DFT results

At the HSE06 on r²SCAN+rVV10 geometries level, a van der Waals heterostructure of monolayer WS2 on polar monolayer Al2Se3 (α-In2Se3 structure) (commensurate 2×2/√3×√3 heterobilayer, twist angle 30°, strain applied to the polar layer, whose dipole points at WS2 on its 4-fold coordinated face) (remark: not checked against measurements) shows a valence band maximum relative to the vacuum above (at 0.29 of the way from Γ to K in the supercell's folded zone) of -4.922 eV, a share of the valence band maximum on layer 1 from the bottom of 100 %, a share of the valence band maximum on layer 2 from the bottom of 0.00 %, a conduction band minimum relative to the vacuum above (at K in the supercell's folded zone) of -3.797 eV, a share of the conduction band minimum on layer 1 from the bottom of 0.00 % and a share of the conduction band minimum on layer 2 from the bottom of 100 %.

According to HSE06 on r²SCAN+rVV10 geometries, Pca2₁ HfO2 with 6.25% Y on cation sites, compensated by vacancies on 1.56% of O sites ((001) film, +2% epitaxial strain, one Hf30Y2O63 SQS supercell) (remark: not checked against measurements) has a computed band gap (counting any defect levels) of 4.95 eV.

According to RPBE, fcc Cu Σ7 (321)[-111] symmetrical tilt boundary containing Al (solute concentration at the boundary of 1 atom/0.96 nm²) (remark: only its sign in r2SCAN was checked against measurements) has a Rice-Wang change in the work of separation per solute atom (negative if embrittling) (solute at its most stable site on either fracture surface) of 0.08 eV.

At the r²SCAN+rVV10 level, the reaction [C4H4N]* + Ru(tmm)(CO)3 → [C4H4N]Ru(tmm)(CO)2* + CO (Ru(tmm)(CO)3 = tricarbonyl(trimethylenemethane)ruthenium) at a full inhibitor layer of pyrrole (bound by pyrrole → C4H4N* + ½ H2; 3.9 per nm²), less one molecule per cell, on bare TiN(100) (1.78 nm² cell) (remark: an unconfirmed saddle) shows a Bader charge of the reacting N atom at the transition state of -1.29 e, a Bader charge of the reacting Ru atom at the transition state of 0.82 e and a Bader charge of the reacting C atom at the transition state of 0.75 e.